Crystal, Symmetry, System, Method, Remark, Calculated electronic band gap [eV], observed
cubic potassium trifluorozincate, -, -, HSEsol, -, 6.1, -
WRuIr2O8, Cmmm, -1% biaxial strain in the (100) plane, r²SCAN, -, 0.0, -
LaLuAl2O6, Fm-3m, -, PBE0@PBE, -, 5.7, -
BaSrNI, R3m, -, HSE06@PBE, -, 2.6, -
WMo2Te6, P3m1, -, PBE0@PBE, -, 1.8, -
LiNbO3-type ZnSnO3, R3c, "+2% uniaxial strain along [11-20], other dimensions held", PBE0@PBE, -, 3.6, unstrained ZnSnO3 (R3c): band gap 3.4 eV
In3Al3P3Sb2As, Amm2, -, SCAN, doubtful: the gap is so narrow that the bands may be crossed or inverted, 0.0, -
VFe2, P-3m1, -, PBE, -, 0.0, -
AgSn2, I4/mmm, -, PBEsol, -, 0.0, -
GeBiInSe4, -, freestanding sheet, HSE06@PBE, -, 1.1, -
In3P2Sb, Imm2, -, optB88-vdW, -, 0.0, -
LiC, Immm, -, PBEsol, -, 3.2, -